Simulation summary

When a 2D sheet of ordered Zr0.25Ti0.75SSe is calculated with HSE03 (remark: doubtful: it includes the strain energy of another functional's geometry), the E_mix (reference: TiSSe and ZrSSe sheets of the same type) is 19.14 meV/atom. We ran GGA-PBEsol on a 2D sheet of ordered Zr0.75Ti0.25SSe (remark: doubtful: the cell and its end members may not have kept one structure) and found that its E_mix (reference: TiSSe and ZrSSe sheets of the same type) is 17.02 meV/atom.